First-principles data

At the r²SCAN level, Sr7Ag2Au2 (Imm2) (remark: metallic, and in good metals electrons carry most of the heat) shows a Pugh ratio (K/G) of 2.42, a longitudinal sound velocity of 2.73 km s⁻¹, a S-wave velocity V_S of 1.41 km s⁻¹, a mean acoustic wave velocity of 1.58 km s⁻¹, a Θ_D of 142 K and a κ_ph,min of 0.28 W/(m·K). According to r²SCAN, InPd₉Zr₂ (P4/mmm, tetragonal) has a Fermi-level density of states of 0.21 per eV per atom. At the r2SCAN+U+rVV10 level, V3ICl7 (P3m1) shows a plasma frequency of 0.47 eV, a √⟨v_F²⟩ of 0.90 ×10⁵ m/s, an interconnect figure of merit ρλ of 216 ×10⁻¹⁶ Ω m², a lowest Drude plasma frequency of 0.02 eV, a max. plasma freq. of 0.57 eV and a product of bulk resistivity and mean free path (ρ_0λ) along the optimal axis of 144 ×10⁻¹⁶ Ω m². According to r²SCAN, V₂Zr₃Ge₃ (P6₃/mcm, hexagonal) has a normalized volume derivative of the magnetic moment, (V/M)(dM/dV) of 2.12 and a bulk modulus B of 130 GPa.